First-principles data

Within PBEsol, a sheet of Hf2ZrSnSe8 (+0.5% biaxial strain in its plane) is found to have a vacuum work function of 5.72 eV.

HfNb2O8Zr (Pmm2) (+0.75% (001) biaxial strain) was studied in PBE, where its volume equals 11.2 A^3/atom.